Calculated properties

Crystal  Symmetry  Case  experimental value  Theory  Remark  WF [eV]
TaRuCu2  I4/mmm  (100) surface, 5.4 Å film  -  r2SCAN+SOC  -  4.59
CuPt2Hf  I4/mmm, No. 139  (100)-oriented surface, film thickness 7.9 Å  -  hybrid DFT (HSE06)  -  4.56
V6Ta7  R-3m, No. 166  (10-11)-oriented surface, film thickness 12.9 Å  -  DFT (PBEsol)  -  4.13
In2Pd4Ca  -  (100) film, thickness ≈ 8 Å, indices referred to the ordered cell, Tl substituted for the outermost In  -  hybrid DFT (HSE06)  -  4.04
Ni6Fe5Ge  -  (001) film, thickness ≈ 10 Å, indices referred to the ordered cell, Co substituted for the outermost Fe  -  DFT (r2SCAN)  -  4.60
Mg3RhAg2  P-3m1  (10-10) surface, 7.8 Å film  -  mTASK  -  3.27
NiSeS  R-3m, No. 166  sheet, layer number N = 1  -  r2SCAN+D3(BJ)  -  5.10
HoB12  Fm-3m  (001) surface, 3.7 Å film  HoB12 (phase not stated): work function 4.43 eV (compact sample, effective value at 1900 K, thermionic emission)  DFT (r2SCAN)  doubtful  5.95